{"compound": "bare CoSi2(111), ending in a Si-Co-Si trilayer", "system": "C atom (in CO; bonded to O, and to Co of the surface) of reacted Co(CO)3(NO) (split into C2CoNO3 (on Co and Si) and CO (on Co)), coverage 0.91 per nm²", "method": "PBEsol ΔSCF on r2SCAN+rVV10 geometries", "remark": "its lab check passed, but had no case like this; other products may be lower", "C 1s binding energy (referenced to the Fermi level, calibrated to one measured line) [eV]": 286.05}
{"compound": "surface-hydroxylated m-ZrO2(-111) (4.5 OH_br/nm²)", "system": "C atom (in C2H5S; bonded to 3 H and C) of the adsorbed product of the step OH* + EtSH → SEt* + H2O, 0.75 nm⁻² coverage", "method": "PBEsol ΔSCF on r2SCAN+rVV10 geometries", "remark": "its lab check passed, but had no case like this; the product may have lower forms", "C 1s binding energy (referenced to the vacuum level of the adsorbate-free surface, calibrated to one measured line) [eV]": 289.20}
{"compound": "bare Ir(111) slab", "system": "C atom (bonded to 3 H and N; one of 8 alike) of intact adsorbed Hf(NMe2)4, 0.98 nm⁻² coverage", "method": "PBEsol ΔSCF on r2SCAN+rVV10 geometries", "remark": "its lab check passed, but had no case like this", "C 1s binding energy (referenced to the Fermi level, calibrated to one measured line) [eV]": 284.60}
{"compound": "bare Pt(111) slab", "system": "C atom (in C5H5; bonded to H and 2 C, and to Pt of the surface; one of 5 alike) of the adsorbed product of the step RuCp2 → Ru(C5H5)* + C5H5*, 0.94 nm⁻² coverage", "method": "RPBE ΔSCF on r2SCAN+rVV10 geometries", "remark": "its lab check passed, but had no case like this; the program warned about the relaxation's electronic state; the product may have lower forms", "C 1s binding energy (referenced to the Fermi level, calibrated to one measured line) [eV]": 284.36}
{"compound": "bare NiAl(110) surface", "system": "C atom (bonded to 3 H and C) of intact adsorbed acetic acid, 1.08 nm⁻² coverage", "method": "RPBE ΔSCF on r2SCAN+rVV10 geometries", "remark": "its lab check passed, but had no case like this; at best metastable, as a reacted form is lower; the hole is probably overscreened in this small cell; a charge-transfer final state, so the main line may lie higher", "C 1s binding energy (referenced to the Fermi level, calibrated to one measured line) [eV]": 286.36}
{"compound": "hydroxylated α-cristobalite SiO2(101) (single silanols, 4.9 OH/nm²)", "system": "C atom (in C8H21HfN2O2; bonded to 3 H and C; one of 2 alike) of the adsorbed product of the step O-Hf(NEtMe)3* + glycol → O-Hf(NEtMe)2(OCH2CH2OH)* + HNEtMe (earlier: Hf(NEtMe)4 binds at O-H and loses NEtMe as HNEtMe), 0.61 nm⁻² coverage", "method": "r2SCAN ΔSCF on r2SCAN+rVV10 geometries", "remark": "its lab check passed, but had no case like this; the product may have lower forms", "C 1s binding energy (referenced to the vacuum level of the adsorbate-free surface, calibrated to one measured line) [eV]": 289.90}
{"compound": "Ru(0001) with a quarter monolayer of atomic oxygen adsorbed at hcp hollows in a (2×2) arrangement", "system": "C atom (bonded to 3 H and C) of intact adsorbed EtSH, 0.99 nm⁻² coverage", "method": "r2SCAN ΔSCF on r2SCAN+rVV10 geometries", "remark": "its lab check passed, but had no case like this", "C 1s binding energy (referenced to the Fermi level, calibrated to one measured line) [eV]": 284.74}
{"compound": "β-Si3N4(0001) slab terminated by 6.0 NH2 and 6.0 NH per square nanometer of surface", "system": "C atom (in CH2O; bonded to 2 H and O, and to N of the surface) of reacted HCHO (turned into CH4NO (with NH2 from the slab, on Si)), 0.67 nm⁻² coverage", "method": "HSE06 ΔSCF on r2SCAN+rVV10 geometries", "remark": "its lab check passed, but had no case like this; other products may be lower", "C 1s binding energy (referenced to the vacuum level of the adsorbate-free surface, calibrated to one measured line) [eV]": 291.44}
{"compound": "hydroxylated wurtzite ZnO(0001), with 5.6 bridging OH per nm²", "system": "C atom (in C2H5Zn; bonded to 2 H, C and Zn) of the adsorbed product of the step O-H* + ZnEt2 → O-ZnEt* + C2H6, coverage 0.92 per nm²", "method": "HSE06 ΔSCF on r2SCAN+rVV10 geometries", "remark": "its lab check passed, but had no case like this; the slab has an unscreened polarization field; the slab's own field lowers the top's lines by roughly 0.2 eV against the substrate's; the product may have lower forms", "C 1s binding energy (referenced to the vacuum level of the adsorbate-free surface, calibrated to one measured line) [eV]": 287.21}
{"compound": "bare GaN(10-10) surface", "system": "C atom (in C4H12NSi; bonded to 3 H and Si; one of 2 alike) of reacted SiMe3(NMe2) (split into C4H12NSi (on Ga and N) and CH3 (on Ga)), 1.01 nm⁻² coverage", "method": "r2SCAN ΔSCF on r2SCAN+rVV10 geometries", "remark": "its lab check passed, but had no case like this; other products may be lower", "C 1s binding energy (referenced to the vacuum level of the adsorbate-free surface, calibrated to one measured line) [eV]": 289.37}
{"compound": "amorphous InGaZnO4 with 6.9 OH groups/nm²", "system": "C atom (bonded to 3 H and Al; C-Al 2.00 Å; one of 2 alike) of intact adsorbed AlMe3, 0.86 nm⁻² coverage", "method": "PBEsol ΔSCF on r2SCAN+rVV10 geometries", "remark": "its lab check passed, but had no case like this; one small patch, and a learned potential made the glass; the surface is metastable, as it has a lower form; at best metastable, as a reacted form is lower", "C 1s binding energy (referenced to the vacuum level of the adsorbate-free surface, calibrated to one measured line) [eV]": 287.90}
{"compound": "bare TiN(100) surface", "system": "C atom (bonded to H, C and S, and to Ti of the surface; one of 2 alike) of intact adsorbed thiophene, 0.86 nm⁻² coverage", "method": "r2SCAN ΔSCF on r2SCAN+rVV10 geometries", "remark": "its lab check passed, but had no case like this", "C 1s binding energy (referenced to the Fermi level, calibrated to one measured line) [eV]": 284.25}